DFT results

r2SCAN+rVV10 run on a-Si₂N₂O bearing 1.7 NH₂, 3.4 OH and 3.4 NH nm⁻², after adsorption of 3.4 HCl nm⁻², lateral cell area of 1.18 nm² (remark: a rebuilt layer, which a real surface needn't reach; from a provisional projection; one patch of a glass that a learned potential made; the starting surface has a lower form) finished: mean ICOHP of the intact back bonds to Si before the modification (surface N bonded to 1 H of the added atoms) = -7.95 eV, mean ICOHP of the intact back bonds to Si after the modification (surface N bonded to 1 H of the added atoms) = -8.39 eV